Computed values

formula, system, functional, lowest Wiberg bond order from Co to the ligand's ring N, highest Wiberg bond order from Co to the ligand's ring N, Wiberg index W_Co–OH, WBI_min(Co–OH2), highest Wiberg bond index (WBI) between Co and a coordinated water molecule
[Co(CH2N5)(CH3N5)(OH)(H2O)3]⁺ dissolved in water, "octahedral, singlet, ligand bound by 2 ring N, protonated at ring N; ligand, in any protonation state: 5-aminotetrazolate", ωB97M-V/SMD//B3LYP-D4 with no outer waters, 0.43, 0.47, 0.56, 0.26, 0.28